DFT results

Calculations on MgSn2As2 (space group R-3m) with r2SCAN meta-GGA yield an incompressibility of 51 GPa. With HSE12s, we obtain for CuAl$_8$ (space group #139) a density of states within about 0.2 eV of the Fermi energy of 0.287 states/eV per atom, a G$_{VRH}$ of 46.29 GPa, a polycrystalline Young's modulus (Hill) of 118.2 GPa, an elastic stiffness coefficient c$_{11}$ of 154.8 GPa, an elastic stiffness coefficient c$_{12}$ of 57.69 GPa and an elastic stiffness coefficient c$_{13}$ of 54.31 GPa. With HSE06 hybrid DFT, we obtain for SnHg$_3$S$_4$ (space group #215) (+2% biaxial strain in the (001) plane) a volume per atom of 28.0 A^3/atom. Calculations on PtTa$_2$Te$_6$ (space group #12) with r²SCAN+D3(BJ) yield an average distance from the Ta site to its 8 nearest neighbors of 2.881 angstrom. With r2SCAN meta-GGA, we obtain for K$_3$In$_2$Br$_5$ (space group #139) (-3.6% biaxial strain in the (100) plane) a directionally averaged hole effective mass (harmonic mean) of 0.456 m_0, an energy relative to the unstrained structure of 9.328 meV per atom and a ⟨σ$_∥$⟩ (tension positive) of -1.177 GPa. With DFT-LDA, we obtain for Tl$_2$TeO$_4$ (space group #139) a volume per atom of 15.2 A^3/atom. With HSE06 hybrid DFT, we obtain for K$_2$CdSiTe$_4$ (space group #42) a computed direct gap E$_g$,dir of 1.583 eV and a directionally averaged hole effective mass (harmonic mean) of 0.608 m_0. Calculations on In$_2$CN$_2$O$_2$ (space group #194) with DFT-LDA yield an effective mass of electrons of 0.42 m_0. With DFT-LDA, we obtain for C$_4$H$_5$N$_2$O$_3$P (space group #14) (remark: doubtful) a directionally averaged hole effective mass (harmonic mean) of 2.918 m_0. Calculations on Ni7Sn (space group P-6m2) (-1.2% biaxial strain in the (0001) plane) with DFT (PBEsol) yield a net magnetic moment μ of 0.28 μB/atom. Calculations on NaO$_2$I (space group #15) with MACE-MPA-0 (machine-learned potential) yield an E$_f$ of -0.93 eV/atom. With r2SCAN meta-GGA, we obtain for K$_2$CAs$_2$ (space group #12) (remark: doubtful) an effective mass of electrons of 1.19 m_0. Calculations on Mn2RhAuSb2 (space group P-4m2) with HSE06 hybrid DFT (remark: doubtful: it includes the strain energy of another functional's geometry) yield an E$_f$ of -0.47 eV/atom. With TASK, we obtain for AuNa$_2$AsS$_4$ (space group #31) an effective mass of electrons of 0.61 m_0. Calculations on Ga4SbBi3 (space group P-43m) with DFT (PBEsol) yield an E$_f$ of 0.01 eV/atom. Calculations on CaGe$_2$O$_5$ (space group #2) (+2% biaxial strain in the (010) plane) with PET-MAD-S 1.6 (machine-learned potential) yield an energy relative to the unstrained structure of 8.001 meV per atom and a ⟨σ$_∥$⟩ (tension positive) of 5.479 GPa. Calculations on ordered Mg$_{0.4}$Zn$_{0.6}$S (space group #119) (on the lattice of Mg2Cd3S5) with PBEsol+D3(BJ) yield a computed direct gap E$_g$,dir of 2.058 eV. Calculations on Na$_2$Bi$_2$O$_2$SSe (space group #8) with M06-SX yield a computed bandgap energy of 2.28 eV. Calculations on Co$_4$Ni$_3$ (space group #139) with DFT (PBEsol) yield an E$_f$ of 0.00 eV/atom. Calculations on PdPtB (space group P2/m) (+2.25% biaxial strain in the (001) plane) with DFT (PBEsol) yield a density of states within about 0.2 eV of the Fermi energy of 0.295 states/eV per atom, an energy relative to the unstrained structure of 6.236 meV per atom and a ⟨σ$_∥$⟩ (tension positive) of 3.054 GPa. Calculations on TiW$_2$Cu (space group #99) with HSE06 hybrid DFT (remark: doubtful: it includes the strain energy of another functional's geometry) yield an E$_f$ of 0.16 eV/atom. Calculations on Li9NO3 (space group Pm-3m) with HSE06+BSE yield a 589 nm reflectivity of 10.83 % and a refractive index at 589 nm of 1.981. Calculations on CoGaGe (space group #62) (-0.75% biaxial strain in the (001) plane) with DFT-LDA yield a density of states within about 0.4 eV of the Fermi energy of 0.600 states/eV per atom. With rVV10, we obtain for C$_3$H$_3$BrO$_2$ (space group #36) (at 2 GPa) (remark: doubtful) an effective mass of electrons of 2.54 m_0.